Simulation summary

Formula & Space group & Case & Functional & Remark & Result \\
\hline
SnSi5Ge6 & P3m1, No. 156 & +1.5% biaxial strain in the (0001) plane & GGA-PBEsol & - & elastic strain energy 5.179 meV per atom; mean biaxial stress (tension positive) 2.429 GPa \\
RbSnBr3 & Pm-3m, No. 221 & +0.5% biaxial strain in the (111) plane & PET-MAD-S 1.6+D3(BJ) (machine-learned potential) & - & elastic strain energy 0.122 meV per atom; mean biaxial stress (tension positive) 0.104 GPa \\
In2GeSiO7 & Cm & -0.75% biaxial strain in the (100) plane & GGA-PBE & - & elastic strain energy 0.866 meV per atom; mean biaxial stress (tension positive) -1.452 GPa \\
ordered Cs0.5Rb0.5SrCl3 & Amm2, No. 38 & +1% biaxial strain in the (001) plane, other dimensions held & GGA-PBE & - & elastic strain energy 0.048 meV per atom; mean biaxial stress (tension positive) 0.436 GPa \\
PbSnSSe & R3m, No. 160 & -1.6% biaxial strain in the (0001) plane & LAK & doubtful: it relaxed to a cell whose proportions differ from the given one's by over 8% & elastic strain energy 2.869 meV per atom; mean biaxial stress (tension positive) -0.922 GPa \\
CaMn4O8 & R-3m, No. 166 & +0.5% biaxial strain in the (0001) plane & SevenNet-0 (machine-learned potential) & - & elastic strain energy 0.488 meV per atom; mean biaxial stress (tension positive) 1.146 GPa \\
La2YAl3O9 & Cmmm & -0.8% biaxial strain in the (001) plane & MACE-MPA-0 (machine-learned potential) & - & elastic strain energy 1.641 meV per atom; mean biaxial stress (tension positive) -3.071 GPa \\
PtSe2 & - & sheet, +1.5% biaxial strain in its plane & GGA-PBE & - & elastic strain energy 5.025 meV per atom; avg. in-plane σ_2D (tension > 0) 1.263 N/m \\
rock-salt MnS & - & -2.4% biaxial strain in the (001) plane & MACE-MPA-0 (machine-learned potential) & not the ground state & elastic strain energy 8.417 meV per atom; mean biaxial stress (tension positive) -3.584 GPa \\
CoNi3Si8 & Cmmm, No. 65 & +4.5% shear strain between [100] and [001] & GFN1-xTB (tight binding) & - & elastic strain energy 0.791 meV per atom; shear stress 0.369 GPa \\
anatase-type ZrO2 & - & -2.25% uniaxial strain along [001] & MACE-MPA-0 (machine-learned potential) & - & elastic strain energy 2.974 meV per atom; applied uniaxial stress (σ > 0 for tension) -2.854 GPa \\
YInGeSiO7 & P1, No. 1 & +1% biaxial strain in the (001) plane & PET-OMat-S+D3(BJ) (machine-learned potential) & - & elastic strain energy 1.565 meV per atom; mean biaxial stress (tension positive) 1.873 GPa \\